crystal	system	functional	remark	μ_Re (Hirshfeld) [μB]	N↑ − N↓ [μB]
one Re atom on free-standing graphene with a trivacancy	at the transition state for passing through	r²SCAN+rVV10	the spin state depends on the k-mesh	1.60	1.01
single Re atom on freestanding monolayer 1H-MoS2 with a V_Mo defect	at its adsorption site	r²SCAN+rVV10	the spin state depends on the k-mesh	0.24	1